Calculated properties

With r2SCAN+rVV10, we obtain for isolated Bi atom on free-standing monolayer 1H-MoS<sub>2</sub> with one Re-for-Mo substitution (landing site, 81 atoms in the sheet supercell) (remark: the spin state depends on the k-mesh) an E<sub>HOMO</sub> − E<sub>vac</sub> (atom side) of -4.50 eV and a bottom empty electronic level, measured from the vacuum level on the side where the atom sits of -4.30 eV. Calculations on a C atom (bonded to 3 H and C) of intact adsorbed butanal on clean Ru(0001) surface (adsorption density 0.99 nm⁻²) with r2SCAN ΔSCF on r2SCAN+rVV10 geometries (remark: its lab check passed, but had no case like this; the hole is probably overscreened in this small cell; a charge-transfer final state, so the main line may lie higher) yield a C 1s BE (vs. E<sub>F</sub>, one-point calibration to experiment) of 284.93 eV.